Calculations on a 4-coordinated vacancy neighboring one dopant atom in La-doped polar HfO2 for Δμ(O) = −2 eV with HSE yield an energy depth of the first captured electron of 2.15 eV, an optical trap energy of the first electron of 3.46 eV and an effective Hubbard U of the defect of 0.356 eV.